{"formula": "OH adlayer on the Al-terminated RuAl(100) surface", "case": "A = 1.07 nm²", "xc": "optB88-vdW//rev-vdW-DF2", "remark": "not checked against measurements; at best metastable in rev-vdW-DF2; lies above a mixture of thinner and denser layers in rev-vdW-DF2", "adlayer formation energy per adsorbate at 15.8/nm², with gaseous H2O and H2 as reference states [eV]": -1.17}
{"formula": "hydroxylated anatase TiO2(001), with 4.7 terminal OH per nm²", "case": "Ti atom (in C9H21O3Ti; bonded to 3 O, and to 2 O of the surface) of the adsorbed product of the step O-H* + Ti(OiPr)4 → O-Ti(OiPr)3* + iPrOH, coverage 0.78 per nm²", "xc": "PBEsol ΔSCF on r2SCAN+rVV10 geometries", "remark": "not checked against measurements; the real surface's full reconstruction is left out; the product may have lower forms; less sure for a transition metal in a compound", "core-level Ti 2p3/2 binding-energy shift (relative to Ti bonded to 4 O in gaseous Ti(OiPr)4) [eV]": 0.18}